First-principles data

## 2H-ZnS, under uniaxial strain of +1.6% in the [11-20] direction
LDA results
E_strain: 1.337 meV per atom
uniaxial stress (tension positive): 1.407 GPa

## Ru2Ba2N3F3 (space group Fmm2, orthorhombic)
r²SCAN results
average DOS within approximately ±0.2 eV of the Fermi level: 0.164 states/eV per atom

## SiGe3 (space group P3m1, trigonal), (0001) plane strained biaxially by +1.5%, remaining dimensions unchanged
r²SCAN results
computed energy band gap: 0.37 eV

## Ta2AsP (space group P-6m2), P-6m2 order with 62% unlike pairs
PBEsol results
average DOS within approximately ±0.4 eV of the Fermi level: 0.186 states/eV per atom